Calculated properties

Q: What does r2SCAN meta-GGA give for the (10-11) surface of ZrOs2 (P63/mmc)?
A: The work function φ is 3.79 eV.

Q: What does r2SCAN+rVV10 give for the (310) surface of LiHf2S4 (Fd-3m)?
A: The work function φ is 4.22 eV.

Task: estimate the r2SCAN+U+rVV10 result for the (001) surface of Cu15O16 (P-1).
Answer: work function φ 6.57 eV

Q: What does r2SCAN meta-GGA give for the (110) surface of Sc2C3 (I4/mmm)?
A: The work function φ is 2.64 eV.

Q: What does r2SCAN+rVV10 give for the (001) surface of Cu4Zr3Te6 (C2/m)?
A: The work function φ is 4.31 eV.

Task: estimate the r2SCAN meta-GGA result for the (10-12) surface of Hf3Ta2Si3 (P63/mcm).
Answer: work function φ 4.13 eV

Q: What does r2SCAN meta-GGA give for the (001) surface of HfZr2S (P42/n)?
A: The work function φ is 3.58 eV.

Task: estimate the r2SCAN+rVV10 result for the (10-11) surface of hexagonal Laves phase PrOs2.
Answer: work function φ 3.09 eV

Q: What does r2SCAN meta-GGA give for the (011) surface of LiNi5Sn3 (Cmcm) (no spin)?
A: The work function φ is 4.06 eV.

Task: estimate the r2SCAN meta-GGA result for the (101) surface of dimanganese phosphide (Pnma).
Answer: work function φ 4.09 eV

Task: estimate the r2SCAN meta-GGA result for the (101) surface of Ba5O4 (I4/m).
Answer: work function φ 2.45 eV

Task: estimate the r2SCAN meta-GGA result for the (0001) surface of ZrAuZn (P63/mmc).
Answer: work function φ 3.35 eV

Q: What does r2SCAN meta-GGA give for the (331) surface of ScCo2Sb (Fm-3m)?
A: The work function φ is 3.52 eV.

Task: estimate the r2SCAN meta-GGA result for the (012) surface of Ti4Ge3Si (P21/m).
Answer: work function φ 4.06 eV

Task: estimate the DFT (PBEsol) result for the (100) surface of CaScHf3N5 (C2/m).
Answer: work function φ 1.71 eV

Task: estimate the r2SCAN meta-GGA result for the (112) surface of vanadium diarsenide (I4/mcm).
Answer: work function φ 4.69 eV

Task: estimate the r2SCAN+rVV10 result for the (011) surface of MgCoGa4 (Pmma) (no spin).
Answer: work function φ 3.89 eV

Q: What does r2SCAN meta-GGA give for the (100) surface of Fe4B (P-421c)?
A: The work function φ is 4.43 eV.

Q: What does r2SCAN+rVV10 give for the (11-20) surface of Nb3S4 (P63/m)?
A: The work function φ is 4.75 eV.

Q: What does r2SCAN meta-GGA give for the (11-20) surface of Hf5BSb3 (P63/mcm)?
A: The work function φ is 4.24 eV.

Q: What does r2SCAN meta-GGA give for the (111) surface of LuNi (Pm-3m) (NSP calculation)?
A: The work function φ is 3.23 eV.

Task: estimate the r2SCAN meta-GGA result for the (100) surface of BaPdPtTlIn (P4/nmm).
Answer: work function φ 3.46 eV

Task: estimate the r2SCAN+rVV10 result for the (0001) surface of RuPt2 (P63/mmc).
Answer: work function φ 5.55 eV

Task: estimate the r2SCAN meta-GGA result for the (112) surface of Ni3Ga2Al2 (I4/mmm) (NSP calculation).
Answer: work function φ 4.77 eV